Calculated properties

Compound  Space group  Method  States at the Fermi level per eV per atom of its element (Gd 5d)  States at the Fermi level per eV per atom of its element (Gd 4f)  States at the Fermi level per eV per atom of its element (Sn 5s)  States at the Fermi level per eV per atom of its element (Sn 5p)  States at the Fermi level per eV per atom of its element (Ge 4s)  States at the Fermi level per eV per atom of its element (Ge 4p)
GdSnGe  #63  r²SCAN  0.52  0.036  0.039  0.40  0.016  0.22